Crystal	Case	Method	Remark	Core-level Hf 4f7/2 binding-energy shift (relative to the substrate's own line) [eV]
F/a-HfO2 at 6.7 F atoms nm⁻²	surface Hf atom (bonded to 3 O, 4 F and H; 2.7 Å below the adsorbate-free surface's top heavy atom) beside intact adsorbed Si2H6, adsorbate coverage of 0.84 per nm²	PBEsol ΔSCF on r²SCAN+rVV10 geometries	its lab check passed, but had no case like this; one small patch, and a learned potential made the glass; the surface is metastable, as it has a lower form; less sure for a transition metal in a compound	0.79